Computed values

formula; system; functional; remark; RA_doped − RA_clean [fΩ m²]; area-specific resistance [fΩ m²]; mean probability of electron backscattering at the interface [%]; areal Landauer conductance [×10¹⁵ S/m²]
Cl at the symmetric Σ3 (111)[1-10] tilt GB in body-centered cubic W; at interstitial sites, 1.44 atoms nm⁻² of solute; PBEsol + SOC + Landauer transport; "the same calculation in r2SCAN missed its lab check on pure metals' clean boundaries; may not be converged"; -0.16; 1.29; 50.4; 0.3917
Mg in fcc Ir (at the Σ3 (111)[1-10] coherent twin STGB); Ir-site substitution, solute areal density 3.12 nm⁻²; r2SCAN + Landauer transport; "this method missed its lab check on pure metals' clean boundaries; may not be converged"; 0.287; 0.385; 42.1; 1.094
symmetric Σ5 [001] tilt grain boundary on the (210) plane of CsCl-type RuAl containing Ti in place of Ru; segregant areal density 0.84 nm^-2; r2SCAN + Landauer transport; "this method missed its lab check on pure metals' clean boundaries; may not be converged"; 0.35; 2.15; 74.2; 0.3446
C at the Σ9 (114)[1-10] symmetric tilt grain boundary in fcc Rh; interstitial, 3.26 solute atoms per nm²; LAK + Landauer transport; "the same calculation in r2SCAN missed its lab check on pure metals' clean boundaries; may not be converged"; 0.129; 0.528; 55.8; 1.057
substitutional Mo (Si site) at the (101) twin boundary of NiSi in the MnP structure; segregant areal density 1.98 nm^-2; LAK + Landauer transport; "the same calculation in r2SCAN missed its lab check on pure metals' clean boundaries; a lower structure may exist; may not be converged"; 0.91; 2.66; 62.2; 0.2338
Ag at the (11-24)[1-100] symmetric tilt grain boundary in hcp Ru; substituting for Ru, 1.55 solute atoms per nm²; r2SCAN + Landauer transport; "this method missed its lab check on pure metals' clean boundaries; may not be converged"; -0.061; 0.682; 54.6; 0.8005
Si substituting for Al at the Σ5 (310)[001] symmetric tilt grain boundary in θ-CuAl2; segregant areal density 1.1 nm^-2; LAK + Landauer transport; "the same calculation in r2SCAN missed its lab check on pure metals' clean boundaries; may include another fault beside the boundary; may not be converged"; 0.035; 0.559; 33.7; 0.6033
Co replacing Ti at the (131) twin boundary of C54-type TiSi₂; 1.37 solute atoms nm⁻², cell setting with a shortest and c longest; r2SCAN + Landauer transport; "this method missed its lab check on pure metals' clean boundaries; may not be converged"; 0.050; 2.00; 55.5; 0.2779
Mo substituting for Ni at the Σ3 (111)[1-10] symmetric tilt grain boundary in CsCl-type NiAl; 7.04 solute atoms per nm²; LAK + Landauer transport; "the same calculation in r2SCAN missed its lab check on pure metals' clean boundaries; may not be converged"; -0.071; 0.647; 41.1; 0.6345
Ta at the Σ13 (320)[001] symmetric tilt grain boundary in fcc Cu; substituting for Cu, 4.34 solute atoms per nm²; LAK + Landauer transport; "the same calculation in r2SCAN missed its lab check on pure metals' clean boundaries; may not be converged"; 0.739; 0.859; 50.0; 0.5813
Sc impurity in a Σ13 [-111](431) symmetric tilt boundary of BCC Mo; Mo-site substitution, solute areal density 3.95 nm⁻²; PBEsol + Landauer transport; "the same calculation in r2SCAN missed its lab check on pure metals' clean boundaries; may not be converged"; 0.085; 0.855; 51.2; 0.5980
Cl substituting for Al at the Σ3 (112)[1-10] symmetric tilt grain boundary of L1₂ Al3Sc; 0.61 solutes per nm² of boundary; r2SCAN + Landauer transport; "this method missed its lab check on pure metals' clean boundaries; may not be converged"; 0.12; 1.90; 51.6; 0.2718